Simulation summary

| Formula | System | Functional | Remark | Result |
|---|---|---|---|---|
| hexagonal germania | vacancy–F defect pair (V<sub>Ge</sub>–F<sub>O</sub>), charge -3, atom: Ge with 1 F at 1.72 Å and 3 O at 1.74 to 1.75 Å, 1.7 Å from the defect | r2SCAN ΔSCF | such values missed their lab check; an unsure alignment | core-level Ge 2p binding-energy shift (relative to the perfect crystal) -0.87 eV; initial-state part of the Ge 2p shift (relative to the perfect crystal) -1.04 eV |
| pseudomorphic Si<sub>0.5</sub>Ge<sub>0.5</sub>/Si(001) | Ge atom (bonded to 3 Si at 2.39 to 2.48 Å; 2.0 Å from the defect's centre; 7.8 Å into the Si0.5Ge0.5 from the other interface) at a Si vacancy (charge -2; 7.7 Å into the Si0.5Ge0.5 from the interface) in a stack | HSE06 ΔSCF | atoms' shifts narrowly missed their lab check; one small model of the interface; not converged with the cell's size | core-level Ge 2p binding-energy shift (relative to the same atom without the defect) -1.07 eV |